{"formula": "K3VO(CO3)(O2)2", "sg": "Cm", "case": "holes", "xc": "HSE06 + spin-orbit coupling", "remark": "The holes are so heavy that they may hop rather than move in bands, which the calculation assumes", "S (900 K, doping 1e+18 cm⁻³) [uV/K]": 820, "S (900 K, doping 1e+19 cm⁻³) [uV/K]": 622, "S (900 K, doping 1e+20 cm⁻³) [uV/K]": 423, "S (900 K, doping 1e+21 cm⁻³) [uV/K]": 221}
{"formula": "BaLaCrO4", "sg": "I4mm", "xc": "r²SCAN+U and HSE06", "elastic modulus c11 [GPa]": 265, "elastic modulus c12 [GPa]": 76.9, "elastic modulus c13 [GPa]": 89.8, "elastic modulus c33 [GPa]": 252, "elastic modulus c44 [GPa]": 64.2, "elastic modulus c66 [GPa]": 78.9}